Simulation summary

r²SCAN run on Ba₃Re electrode on amorphous ZrO₂ (remark: a learned potential made the glass) finished: work function of the separated electrode = 2.354 eV
r²SCAN run on TcTi electrode on amorphous HfO₂ (remark: a learned potential made the glass) finished: work function of the separated electrode = 3.816 eV, unrelaxed W_sep = 3.240 J m⁻²
r²SCAN run on largely disordered MgNi electrode on amorphous HfO₂, with 2 interfacial O atoms per nm² (remark: a learned potential made the glass) finished: work function of the separated electrode = 3.786 eV, unrelaxed W_sep = 3.693 J m⁻²
r²SCAN run on Hf₃Sc electrode on amorphous Al₂O₃ (remark: a learned potential made the glass) finished: work function of the separated electrode = 3.220 eV, unrelaxed W_sep = 4.502 J m⁻²
r²SCAN run on largely disordered CaCr electrode on amorphous Al₂O₃ (remark: a learned potential made the glass) finished: work function of the separated electrode = 2.816 eV, unrelaxed W_sep = 3.610 J m⁻²
r²SCAN run on crystalline TiN electrode on amorphous HfO₂, with 2 interfacial O atoms per nm² (remark: a learned potential made the glass) finished: work function of the separated electrode = 4.627 eV, unrelaxed W_sep = 3.225 J m⁻²
r²SCAN run on crystalline W₃Ru electrode on amorphous ZrO₂, with 2 interfacial O atoms per nm² (remark: a learned potential made the glass) finished: work function of the separated electrode = 5.112 eV, unrelaxed W_sep = 3.810 J m⁻²
r²SCAN run on crystalline Ru₃Zn electrode on amorphous HfO₂ (remark: a learned potential made the glass) finished: work function of the separated electrode = 4.861 eV, unrelaxed W_sep = 1.198 J m⁻²